{"compound": "cubic TiCo7", "space_group": "Fm-3m", "method": "r2SCAN+DMFT at 600 K with a fixed double counting", "sensitivity of the electrical resistivity to a factor-of-ten decrease in the assumed scattering rate [%]": 66}
{"compound": "VCo4Be3", "space_group": "R-3m", "system": "double counting: fixed, bands: r2scan, kelvin: 600", "method": "r2SCAN+DMFT at 600 K with a fixed double counting", "sensitivity of the electrical resistivity to a factor-of-ten decrease in the assumed scattering rate [%]": 87}